{"formula": "BeCuAgGeTe4", "sg": "I-4, No. 82", "xc": "HSE", "vt (polycrystal) [km s⁻¹]": 2.012, "Debye temperature (elastic) [K]": 222.3}
{"formula": "CaY2S3O", "sg": "Cm, No. 8", "xc": "HSE", "vt (polycrystal) [km s⁻¹]": 3.341, "Debye temperature (elastic) [K]": 388.9}
{"formula": "Na5H3F2", "sg": "C2/m, No. 12", "xc": "GGA-PBEsol", "vt (polycrystal) [km s⁻¹]": 3.480, "Debye temperature (elastic) [K]": 484.9}
{"formula": "Co2RhNi3Zn6", "sg": "Immm, No. 71", "xc": "MACE-MPA-0 (machine-learned potential)", "vt (polycrystal) [km s⁻¹]": 2.397, "Debye temperature (elastic) [K]": 346.0}
{"formula": "La2YCu3O6", "sg": "C2/m", "xc": "MACE-MPA-0+D3(BJ) (machine-learned potential)", "vt (polycrystal) [km s⁻¹]": 2.484, "Debye temperature (elastic) [K]": 323.1}
{"formula": "Al2H5F", "sg": "C2, No. 5", "xc": "PET-OMAD-S (machine-learned potential)", "vt (polycrystal) [km s⁻¹]": 4.821, "Debye temperature (elastic) [K]": 754.9}
{"formula": "RbLiCu2Br4", "sg": "I222, No. 23", "xc": "GGA-PBEsol", "vt (polycrystal) [km s⁻¹]": 1.131, "Debye temperature (elastic) [K]": 123.2}
{"formula": "CaPbF4", "sg": "P4/mmm, No. 123", "xc": "GGA-PBEsol", "vt (polycrystal) [km s⁻¹]": 2.294, "Debye temperature (elastic) [K]": 309.5}
{"formula": "Ba2CrNbSO5", "sg": "I4mm, No. 107", "xc": "GGA-PBEsol", "remark": "not the ground state", "vt (polycrystal) [km s⁻¹]": 3.455, "Debye temperature (elastic) [K]": 470.2}
{"formula": "Cs3RbPd2H8", "sg": "P-4, No. 81", "xc": "MACE-MPA-0 (machine-learned potential)", "vt (polycrystal) [km s⁻¹]": 1.320, "Debye temperature (elastic) [K]": 153.0}
{"formula": "VAuGa", "sg": "P-62m, No. 189", "xc": "GGA-PBEsol", "remark": "not the ground state", "vt (polycrystal) [km s⁻¹]": 1.956, "Debye temperature (elastic) [K]": 263.8}
{"formula": "K2Li2SeS", "sg": "Imma", "xc": "GGA-PBEsol", "vt (polycrystal) [km s⁻¹]": 2.640, "Debye temperature (elastic) [K]": 309.0}
{"formula": "Cu3InRh2O6", "sg": "C2/m", "xc": "GGA-PBEsol", "vt (polycrystal) [km s⁻¹]": 2.415, "Debye temperature (elastic) [K]": 352.9}
{"formula": "MnRh2Al3", "sg": "P4/mmm, No. 123", "xc": "GGA-PBEsol", "vt (polycrystal) [km s⁻¹]": 3.721, "Debye temperature (elastic) [K]": 526.0}
{"formula": "MgZn5Se6", "sg": "Pmm2, No. 25", "xc": "GGA-PBEsol", "vt (polycrystal) [km s⁻¹]": 2.261, "Debye temperature (elastic) [K]": 265.2}
{"formula": "Cs2AgTaSe4", "sg": "Fddd", "xc": "GGA-PBEsol", "vt (polycrystal) [km s⁻¹]": 1.179, "Debye temperature (elastic) [K]": 120.8}
{"formula": "MgBe3O4", "sg": "Cm, No. 8", "xc": "r²SCAN", "vt (polycrystal) [km s⁻¹]": 5.538, "Debye temperature (elastic) [K]": 916.4}
{"formula": "Ga2Al2BP5", "sg": "R3m, No. 160", "xc": "GGA-PBEsol", "vt (polycrystal) [km s⁻¹]": 4.061, "Debye temperature (elastic) [K]": 507.8}
{"formula": "TaNb3PN3", "sg": "Cm, No. 8", "xc": "PET-OMAD-S (machine-learned potential)", "vt (polycrystal) [km s⁻¹]": 4.139, "Debye temperature (elastic) [K]": 599.2}
{"formula": "CaPb4Se4S", "sg": "I4/m, No. 87", "xc": "GGA-PBEsol", "vt (polycrystal) [km s⁻¹]": 2.010, "Debye temperature (elastic) [K]": 220.9}
{"formula": "Ca2ZrSnN4", "sg": "P2/m, No. 10", "xc": "GGA-PBEsol", "vt (polycrystal) [km s⁻¹]": 4.434, "Debye temperature (elastic) [K]": 620.8}
{"formula": "BaCa2Si6", "sg": "R-3", "xc": "PET-OMAD-S (machine-learned potential)", "vt (polycrystal) [km s⁻¹]": 3.244, "Debye temperature (elastic) [K]": 382.0}
{"formula": "BaSrSi4", "sg": "C2221, No. 20", "xc": "r²SCAN", "vt (polycrystal) [km s⁻¹]": 3.141, "Debye temperature (elastic) [K]": 357.6}
{"formula": "MgZnGe2O6", "sg": "C2/c, No. 15", "xc": "GGA-PBEsol", "vt (polycrystal) [km s⁻¹]": 3.298, "Debye temperature (elastic) [K]": 490.5}
{"formula": "AgAl2O3Cl", "sg": "Cm", "xc": "HSE", "vt (polycrystal) [km s⁻¹]": 2.235, "Debye temperature (elastic) [K]": 305.0}
{"formula": "MgCdZn2TeSe3", "sg": "Cm, No. 8", "xc": "PET-OMAD-S (machine-learned potential)", "vt (polycrystal) [km s⁻¹]": 1.955, "Debye temperature (elastic) [K]": 220.1}
{"formula": "LiAgTa2O6", "sg": "R3", "xc": "MACE-MPA-0 (machine-learned potential)", "vt (polycrystal) [km s⁻¹]": 2.849, "Debye temperature (elastic) [K]": 412.6}
{"formula": "Na2ScPS4", "sg": "P2/m, No. 10", "xc": "GGA-PBEsol", "vt (polycrystal) [km s⁻¹]": 3.712, "Debye temperature (elastic) [K]": 459.0}
{"formula": "MgCdZnS3", "sg": "Cm, No. 8", "xc": "GGA-PBEsol", "vt (polycrystal) [km s⁻¹]": 2.414, "Debye temperature (elastic) [K]": 288.1}
{"formula": "Y2Au2SO3", "sg": "Pm, No. 6", "xc": "r²SCAN", "vt (polycrystal) [km s⁻¹]": 1.585, "Debye temperature (elastic) [K]": 202.4}
{"formula": "MgHgZnSSe2", "sg": "Cc", "xc": "GGA-PBEsol", "vt (polycrystal) [km s⁻¹]": 1.863, "Debye temperature (elastic) [K]": 215.1}
{"formula": "Pd6SnPb", "sg": "Fm-3m, No. 225", "xc": "PET-OMAD-S (machine-learned potential)", "vt (polycrystal) [km s⁻¹]": 2.131, "Debye temperature (elastic) [K]": 282.2}